DFT results

When Cs3KPt2H4 (P-4m2) is calculated with DFT (LDA), the hole mass (harmonic mean over directions) is 3.023 m_e. When YAgOS (R-3m) is calculated with DFT-PBEsol, the hole mass (harmonic mean over directions) is 1.324 m_e, the shear modulus (Hill average) is 45.30 GPa, the Young's modulus (Hill average) is 119.4 GPa, the elastic constant C11 is 162.1 GPa and the elastic constant C12 is 88.77 GPa. When Fr2KYBr6 (Fm-3m) is calculated with hybrid DFT (HSE06) (remark: doubtful), the hole mass (harmonic mean over directions) is 1.837 m_e. When K5CuO4 (C2/m) is calculated with r²SCAN+D3(BJ) (remark: doubtful), the hole mass (harmonic mean over directions) is 3.414 m_e. We ran DFT-PBEsol on Na2HPS4 (Cm) and found that its hole mass (harmonic mean over directions) is 1.583 m_e, its shear modulus (Hill average) is 5.25 GPa, its Young's modulus (Hill average) is 13.91 GPa, its highest zone-centre vibration of the computed cell is 2282 cm⁻¹, its Poisson's ratio (Hill average) is 0.324 and its longitudinal speed of sound in a polycrystal is 3.237 km/s. We ran DFT (r2SCAN) on NaCd2GaSe2S2 (Fmm2) and found that its hole mass (harmonic mean over directions) is 0.448 m_e, its highest zone-centre vibration of the computed cell is 339.6 cm⁻¹ and its energy of mixing from NaCd2GaS4 and NaCd2GaSe4 in the I-42m structure is 3.893 meV/atom. When Ga6P3As2Sb (Pmm2) is calculated with DFT-PBEsol, the hole mass (harmonic mean over directions) is 0.129 m_e, the shear modulus (Hill average) is 44.48 GPa, the Young's modulus (Hill average) is 110.8 GPa, the Poisson's ratio (Hill average) is 0.246 and the Vickers hardness (empirical estimate) is 6.716 GPa. We ran DFT-PBEsol on SrAl2C2 (P-3m1) and found that its hole mass (harmonic mean over directions) is 0.452 m_e, its shear modulus (Hill average) is 104.8 GPa, its Young's modulus (Hill average) is 244.1 GPa, its elastic constant C11 is 269.1 GPa and its elastic constant C12 is 51.59 GPa. We ran r²SCAN+D3(BJ) on Na2HfI6 (R-3) and found that its hole mass (harmonic mean over directions) is 0.655 m_e. When SrH2PbO2Br2 (Cm) is calculated with LAK, the hole mass (harmonic mean over directions) is 1.798 m_e. When Ga4Se5S (Cm) is calculated with HLE17 (remark: doubtful), the hole mass (harmonic mean over directions) is 1.141 m_e. When Au3SiF7 (Cm) is calculated with DFT (r2SCAN) (remark: doubtful), the hole mass (harmonic mean over directions) is 1.600 m_e. When CaMg2N2O8 (P-3) is calculated with optPBE-vdW (remark: doubtful), the hole mass (harmonic mean over directions) is 3.647 m_e. When Sr6Bi3I2Br (C2/m) is calculated with DFT-PBEsol, the hole mass (harmonic mean over directions) is 0.316 m_e, the shear modulus (Hill average) is 13.16 GPa, the Young's modulus (Hill average) is 33.13 GPa, the highest zone-centre vibration of the computed cell is 132.0 cm⁻¹, the energy of mixing from Sr2BiI and Sr2BiBr in the R-3m structure is 3.858 meV/atom and the Poisson's ratio (Hill average) is 0.259. We ran DFT-PBEsol on Cs2NaTaTeSe3 (Cm) and found that its hole mass (harmonic mean over directions) is 0.964 m_e, its shear modulus (Hill average) is 5.88 GPa, its Young's modulus (Hill average) is 15.45 GPa, its highest zone-centre vibration of the computed cell is 275.5 cm⁻¹, its energy of mixing from Cs2NaTaSe4 and Cs2NaTaTe4 in the I-42m structure is -2.506 meV/atom and its Poisson's ratio (Hill average) is 0.315. We ran DFT (r2SCAN) on SiGe13 (I-4m2) and found that its hole mass (harmonic mean over directions) is 0.068 m_e.